Simulation summary

rev-vdW-DF2 predicts that H₂O on the (110) surface of molybdenum precovered with 1.7 C₆H₆ species per nm² (in-plane cell area 1.75 nm²) has a nearest-neighbour O_ads–Mo_surf distance of 2.37 angstrom and an O-H bond length of the adsorbed species of 0.99 angstrom.